amorphous SiO$_2$ with 4.1 OH/nm², reaction [C2HN3]H* + RuO4 → [C2HN3]ORuO2(OH)* at a full inhibitor layer of 1,2,4-triazole (bound by triazole + OH* → C2H2N3* + H2O; 3.4 per nm²), less one molecule per cell,, 1.45 nm² cell, gas at 10 Pa by transition-state theory on r2SCAN+rVV10 (remark: not checked against measurements; from a constrained structure, not a true saddle; one patch of a glass that a learned potential made; the slab has a lower form; with estimated vibrations) -> log10 of the net turnover frequency in s⁻¹ at 150 °C, neglecting competing reactions -6.0, log10 of the net turnover frequency in s⁻¹ at 250 °C, neglecting competing reactions -4.9, log10 of the net turnover frequency in s⁻¹ at 350 °C, neglecting competing reactions -4.1
amorphous Si$_3$N$_4$ with 4.3 NH$_2$ and 4.3 NH per 100 Å² of surface, reaction [C2H3O2]* + Ru(dmbd)(CO)3 → [C2H3O2]Ru(dmbd)(CO)2* + CO (Ru(dmbd)(CO)3 = tricarbonyl(2,3-dimethylbutadiene)ruthenium) at a full inhibitor layer of acetic acid (bound by AcOH + NH2* → C2H3O2* + NH3; 4.3 per nm²), less one molecule per cell,, 1.16 nm² cell, gas at 10 Pa by transition-state theory on rev-vdW-DF2//r2SCAN+rVV10 (remark: not checked against measurements; an unconfirmed saddle; its edge-sharing tetrahedra may be unusually reactive; one patch of a glass that a learned potential made; the slab has a lower form; with estimated vibrations) -> log10 of the net turnover frequency in s⁻¹ at 150 °C, neglecting competing reactions -17.6, log10 of the net turnover frequency in s⁻¹ at 250 °C, neglecting competing reactions -14.8, log10 of the net turnover frequency in s⁻¹ at 350 °C, neglecting competing reactions -12.9
bare TiN(100) slab, reaction SiMe(NMe2)3 → SiMe(NMe2)2* + NMe2* (SiMe(NMe2)3 = tris(dimethylamino)(methyl)silane), 1.16 nm² cell, gas at 10 Pa by transition-state theory on r2SCAN+rVV10 (remark: this method missed its lab check on sticking probabilities; the product can fall back, so it assumes a further step that takes 1 s) -> log10 of the net turnover frequency in s⁻¹ at 150 °C, neglecting competing reactions -4.2, log10 of the net turnover frequency in s⁻¹ at 250 °C, neglecting competing reactions -7.0, log10 of the net turnover frequency in s⁻¹ at 350 °C, neglecting competing reactions -8.8, log10 of the net turnover frequency in s⁻¹ at 450 °C, neglecting competing reactions -10.1
amorphous HfO$_2$ with 6.7 OH/nm², reaction [C2F3O2]* + HfCp(NMe2)3 → NMe2* + [C2F3O2]Hf(C5H5)(NMe2)2* (HfCp(NMe2)3 = (cyclopentadienyl)tris(dimethylamido)hafnium) at a full inhibitor layer of CF3COOH (bound by CF3COOH + OH* → C2O2F3* + H2O; 4.2 per nm²), 1.19 nm² cell, gas at 10 Pa by transition-state theory on HSE06-D3(BJ)//r2SCAN+rVV10 (remark: not checked against measurements; an unconfirmed saddle; one patch of a glass that a learned potential made; the product can fall back, so it assumes a further step that takes 1 s; with estimated vibrations) -> log10 of the net turnover frequency in s⁻¹ at 150 °C, neglecting competing reactions -18.1, log10 of the net turnover frequency in s⁻¹ at 250 °C, neglecting competing reactions -18.0, log10 of the net turnover frequency in s⁻¹ at 350 °C, neglecting competing reactions -18.0
Cu$_2$O(100) with 5.6 bridging OH/nm² (model of native copper oxide), reaction Ru(tmm)(CO)3 → Ru(tmm)(CO)2* + CO (Ru(tmm)(CO)3 = tricarbonyl(trimethylenemethane)ruthenium) at a full inhibitor layer of bis(dimethylamino)dimethylsilane (bound by SiMe2(NMe2)2 + H* → SiC4H12N* + C2H7N; 1.4 per nm²), less one molecule per cell,, 1.43 nm² cell, gas at 10 Pa by transition-state theory on rev-vdW-DF2//r2SCAN+rVV10 (remark: not checked against measurements; an unconfirmed saddle; with estimated vibrations) -> log10 of the net turnover frequency in s⁻¹ at 150 °C, neglecting competing reactions -10.4, log10 of the net turnover frequency in s⁻¹ at 250 °C, neglecting competing reactions -8.5, log10 of the net turnover frequency in s⁻¹ at 350 °C, neglecting competing reactions -7.3
clean copper (111) surface, reaction HfCp(NMe2)3 → C11H22HfN3* + H* (by C-H scission; HfCp(NMe2)3 = (cyclopentadienyl)tris(dimethylamido)hafnium) at a full inhibitor layer of 1,3-dimethylimidazol-2-ylidene (bound by IMe → C5H7N2* + ½ H2; 3.4 per nm²), 1.48 nm² cell, gas at 10 Pa by transition-state theory on optB88-vdW//r2SCAN+rVV10 (remark: not checked against measurements; a product has no bond to the surface, and might desorb; assumes that the H is carried off; the inhibitors move aside, over an unknown barrier; with estimated vibrations) -> log10 of the net turnover frequency in s⁻¹ at 150 °C, neglecting competing reactions -13.3, log10 of the net turnover frequency in s⁻¹ at 250 °C, neglecting competing reactions -11.3, log10 of the net turnover frequency in s⁻¹ at 350 °C, neglecting competing reactions -9.9
clean tungsten (110) surface, reaction MoCp2H2 → MoH(C5H5)2* + H* (MoCp2H2 = bis(cyclopentadienyl)dihydridomolybdenum) at a full inhibitor layer of acetylacetone (enol) (bound by Hacac → C5H7O2* + ½ H2; 2.7 per nm²), 1.48 nm² cell, gas at 10 Pa by transition-state theory on optB88-vdW//r2SCAN+rVV10 (remark: not checked against measurements; a higher saddle may lie on the way; assumes that the H is carried off; from a constrained structure, not a true saddle; other bonds change too; the inhibitors move aside, over an unknown barrier; the top may be a constrained point on the way into the layer; with estimated vibrations) -> log10 of the net turnover frequency in s⁻¹ at 150 °C, neglecting competing reactions -31.0, log10 of the net turnover frequency in s⁻¹ at 250 °C, neglecting competing reactions -25.3, log10 of the net turnover frequency in s⁻¹ at 350 °C, neglecting competing reactions -21.4
amorphous Al$_2$O$_3$ with 7.2 OH/nm², reaction O-H* + Ru(PhEt)(Et-chd) → O-Ru(PhEt)(Et-chd·H)* (Ru(PhEt)(Et-chd) = (1-ethyl-1,4-cyclohexadiene)(ethylbenzene)ruthenium), 1.11 nm² cell, gas at 10 Pa by transition-state theory on rev-vdW-DF2//r2SCAN+rVV10 (remark: this method missed its lab check on sticking probabilities; a lower path may exist; crowded by its periodic images; one patch of a glass that a learned potential made; the product can fall back, so it assumes a further step that takes 1 s; the slab has a lower form) -> log10 of the net turnover frequency in s⁻¹ at 150 °C, neglecting competing reactions -15.8, log10 of the net turnover frequency in s⁻¹ at 250 °C, neglecting competing reactions -15.9, log10 of the net turnover frequency in s⁻¹ at 350 °C, neglecting competing reactions -16.0, log10 of the net turnover frequency in s⁻¹ at 450 °C, neglecting competing reactions -16.0